Computed values

[DFT-PBEsol] gold cluster (n = 6) on a bare TiN(111) substrate with an titanium-terminated surface, unreacted with the surface (remark: the same calculation in r2SCAN+rVV10 missed its lab check; a larger cell may hold a lower, longer shape; the slab's magnetism may be an artefact): energy of the heaped or upright form less the flat-lying form = 1.32 eV
[rev-vdW-DF2] 6-atom molybdenum cluster supported on monolayer PtSe2 in the 1T phase, unreacted with the surface (remark: the same calculation in r2SCAN+rVV10 missed its lab check; a larger cell may hold a lower, longer shape; rests on an intact structure that is metastable against reacting with the surface; the flat form isn't level): energy of the heaped or upright form less the flat-lying form = -2.12 eV
[HSE06+D3(BJ)//r2SCAN+rVV10] 4-atom tungsten cluster supported on monolayer HfS2 in the 1T phase, unreacted with the surface (remark: the same calculation in r2SCAN+rVV10 missed its lab check; rests on an intact structure that is metastable against reacting with the surface; the program warned about an electronic state; the flat form isn't level): energy of the heaped or upright form less the flat-lying form = -0.36 eV
[DFT-PBEsol] 4-atom Ir nucleus on a Ru(0001) substrate, unreacted with the surface (remark: the same calculation in r2SCAN+rVV10 missed its lab check; a larger cell may hold a lower, longer shape): energy of the heaped or upright form less the flat-lying form = 1.12 eV
[rev-vdW-DF2] a 3-atom W cluster on α-cristobalite SiO2(101) with 4.9 single silanols per nm², unreacted with the surface (remark: the same calculation in r2SCAN+rVV10 missed its lab check; may include a change of the surface itself; rests on an intact structure that is metastable against reacting with the surface; the flat form isn't level): energy of the heaped or upright form less the flat-lying form = -0.39 eV
[DFT-PBEsol] 5-atom Cu nucleus on a Pt(111) substrate, unreacted with the surface (remark: the same calculation in r2SCAN+rVV10 missed its lab check): energy of the heaped or upright form less the flat-lying form = 0.85 eV
[rev-vdW-DF2] 5-atom Ag cluster on the clean buckled-dimer Ge(100)-p(2×2) surface, unreacted with the surface (remark: the same calculation in r2SCAN+rVV10 missed its lab check; may include a change of the surface itself; an atom lies within the surface): energy of the heaped or upright form less the flat-lying form = 0.51 eV
[RPBE] 5-atom Pd nucleus on a Cu(111) substrate, unreacted with the surface (remark: the same calculation in r2SCAN+rVV10 missed its lab check): energy of the heaped or upright form less the flat-lying form = 0.80 eV
[HSE06+D3(BJ)//r2SCAN+rVV10] Al_2 cluster on H-terminated 4H-SiC(0001) (one H per top-layer Si atom), unreacted with the surface (remark: the same calculation in r2SCAN+rVV10 missed its lab check): energy of the heaped or upright form less the flat-lying form = 0.48 eV
[r2SCAN+rVV10] Al_3/Gr, unreacted with the surface (remark: this method missed its lab check): energy of the heaped or upright form less the flat-lying form = -0.31 eV
[r2SCAN+rVV10] 3-atom Ir cluster on a free-standing MoS2 monolayer with 1/16 of the top-layer S atoms removed, unreacted with the surface (remark: this method missed its lab check): energy of the heaped or upright form less the flat-lying form = 1.28 eV
[HSE06+D3(BJ)//r2SCAN+rVV10] 4-atom iron nucleus on the surface of monolayer WSe2, unreacted with the surface (remark: the same calculation in r2SCAN+rVV10 missed its lab check; the flat form isn't level): energy of the heaped or upright form less the flat-lying form = -0.30 eV
[DFT-PBEsol] 5-atom Al nucleus on a Mo(110) substrate, unreacted with the surface (remark: the same calculation in r2SCAN+rVV10 missed its lab check): energy of the heaped or upright form less the flat-lying form = 0.95 eV
[r2SCAN+rVV10] ZrN(100)-supported W_6 cluster (bare support), unreacted with the surface (remark: this method missed its lab check; the program warned about an electronic state): energy of the heaped or upright form less the flat-lying form = -0.88 eV
[DFT-PBEsol] Ru_2 adsorbed on a 2D h-BN monolayer, unreacted with the surface (remark: the same calculation in r2SCAN+rVV10 missed its lab check): energy of the heaped or upright form less the flat-lying form = 0.42 eV
[r2SCAN+rVV10] 6-atom Ag nucleus on a Ta(110) substrate, unreacted with the surface (remark: this method missed its lab check): energy of the heaped or upright form less the flat-lying form = 1.06 eV